the reaction SiH2OC(CH3)(CHC(CH3)(O))* → acac* + SiH2* on Co(0001), acac: acetylacetonate by optB88-vdW//rev-vdW-DF2 (remark: the same calculation in rev-vdW-DF2 missed its lab check; the saddle has no imaginary mode on a rigid slab; the barrier may be far too high, as the path may not begin at the reactant's lowest pose) → reaction barrier measured from the adsorbed reactant 0.74 eV
H-loss step CHNH* → HCN* + H* on the ScSi(010) slab (Sc/Si-terminated, bulk cell edges c < a < b) by optB88-vdW//rev-vdW-DF2 (remark: the same calculation in rev-vdW-DF2 missed its lab check) → reaction barrier measured from the adsorbed reactant 1.45 eV
surface reaction Al(C<sub>2</sub>H<sub>5</sub>)<sub>3</sub>(a) → Al(C<sub>2</sub>H<sub>5</sub>)<sub>2</sub>(a) + C<sub>2</sub>H<sub>5</sub>(a) on Al-terminated θ-CuAl<sub>2</sub>(001) in the presence of preadsorbed Cl (8.2 atoms nm⁻²), 1.46 nm² cell by RPBE//rev-vdW-DF2 (remark: the surface itself rearranges; the reactant is unbound in this method, so this means little) → reaction barrier measured from the adsorbed reactant 0.99 eV
cyclo[C(CH<sub>2</sub>CH<sub>3</sub>)CH<sub>2</sub>CH<sub>2</sub>CH<sub>2</sub>CH<sub>2</sub>]* -> cyclo[C(CH<sub>2</sub>CH<sub>3</sub>)CH<sub>2</sub>CH<sub>2</sub>CH<sub>2</sub>CH]* + H* on Si-terminated CoSi<sub>2</sub>(111) by RPBE//rev-vdW-DF2 → reaction barrier measured from the adsorbed reactant 1.06 eV
Ti(C2H5)I3* dissociation to TiI3* + C2H5* on Al3Ti(110)-Al by RPBE//rev-vdW-DF2 (remark: the saddle has no imaginary mode on a rigid slab) → reaction barrier measured from the adsorbed reactant 0.25 eV
decomposition step of surface-bound cyclic CCCH<sub>2</sub>CHCHCHCHCH to cyclic CCCH<sub>2</sub>CHCHCCHCH plus adsorbed H on Al/Ir-terminated IrAl(110) by optB88-vdW//rev-vdW-DF2 (remark: the same calculation in rev-vdW-DF2 missed its lab check) → reaction barrier measured from the adsorbed reactant 1.51 eV
CHCOH(ads) → CCOH(ads) + H(ads) on the Ru(10-11) surface by rev-vdW-DF2 (remark: this method missed its lab check) → reaction barrier measured from the adsorbed reactant 0.67 eV, E<sub>TS</sub> relative to the gas-phase reactant -3.30 eV
the reaction BHF* → BH* + F* on Ir(111) by optB88-vdW//rev-vdW-DF2 (remark: the same calculation in rev-vdW-DF2 missed its lab check; only an estimate, as no saddle converged) → reaction barrier measured from the adsorbed reactant 0.96 eV
cleavage of adsorbed SiCl<sub>3</sub>OCH(CH<sub>3</sub>)<sub>2</sub> into adsorbed SiCl<sub>2</sub>OCH(CH<sub>3</sub>)<sub>2</sub> and one Cl adatom on the Si-terminated (021) face of TiSi<sub>2</sub> in the C49 structure (lattice constants ordered a < c < b) by RPBE//rev-vdW-DF2 (remark: the saddle is mainly another motion than the bond's breaking; the reactant is unbound in this method, so this means little) → reaction barrier measured from the adsorbed reactant 1.12 eV
surface reaction CH<sub>2</sub>NH<sub>2</sub>(a) → CHNH<sub>2</sub>(a) + H(a) on the Si termination of HfSi(210) (unit cell axes b < c < a) by rev-vdW-DF2 (remark: this method missed its lab check) → reaction barrier measured from the adsorbed reactant 0.78 eV
MoOCl<sub>4</sub>* → MoCl<sub>4</sub>* + O* on Si-terminated tetragonal MoSi<sub>2</sub>(112) with 12.1 O/nm² preadsorbed, 1.24 nm² cell by optB88-vdW//rev-vdW-DF2 (remark: the same calculation in rev-vdW-DF2 missed its lab check on clean surfaces' barriers; the surface itself rearranges; an adsorbed state may be short-lived; it may split as it lands; the layer has a lower arrangement that the search missed; the barrier may be too high, as the path starts above the reactants' lowest state; may include a further rebuilding of the surface) → reaction barrier measured from the adsorbed reactant 2.72 eV
the reaction SiCl2CH3* → CH3* + SiCl2* on Cu(111) by RPBE//rev-vdW-DF2 → reaction barrier measured from the adsorbed reactant 1.35 eV
elementary step CH<sub>2</sub>CHC* → CHCHC* + H* on the Ni-terminated (100) surface of δ-Ni<sub>2</sub>Si (axes b < a < c) by rev-vdW-DF2 (remark: this method missed its lab check) → reaction barrier measured from the adsorbed reactant 0.91 eV
reaction Ti(CH3CH(CH3)O)3* → Ti(CH3CH(CH3)O)2* + CH3CH(CH3)O* on N/Ti-terminated TiN(100) by r2SCAN+rVV10//rev-vdW-DF2 (remark: the same calculation in rev-vdW-DF2 missed its lab check) → reaction barrier measured from the adsorbed reactant 1.27 eV
N,N'-dimethylacetamidinate (Me-amd) dissociation Al(Me-amd)Cl2* → AlCl2* + Me-amd* on Al/Sc-terminated Al3Sc(111), Me-amd: N,N'-dimethylacetamidinate by optB88-vdW//rev-vdW-DF2 (remark: the same calculation in rev-vdW-DF2 missed its lab check; a pose with a barely broken bond is lower) → reaction barrier measured from the adsorbed reactant 0.36 eV
breakdown of BH<sub>2</sub>OH already adsorbed on molybdenum (111) into BH<sub>2</sub>* and OH* by optB88-vdW//rev-vdW-DF2 (remark: the same calculation in rev-vdW-DF2 missed its lab check) → reaction barrier measured from the adsorbed reactant 0.34 eV, E<sub>TS</sub> relative to the gas-phase reactant -1.41 eV